{"compound": "La3Pd2Si2N3", "space_group": "I4/mmm", "system": "(100) surface, 5.8 Å film", "method": "GGA-PBEsol", "electron work function [eV]": 2.90}
{"compound": "RuTlTeO6", "space_group": "P312", "system": "(11-20) surface, 7.9 Å film", "method": "r2SCAN meta-GGA", "electron work function [eV]": 6.07}
{"compound": "CuSn2", "space_group": "No. 225", "system": "(311) surface, 9.6 Å film", "method": "r2SCAN+SOC", "electron work function [eV]": 4.24}
{"compound": "SrZrPd2", "space_group": "P4/mmm", "system": "(110) surface, 9.6 Å film", "method": "GGA-PBEsol", "electron work function [eV]": 2.98}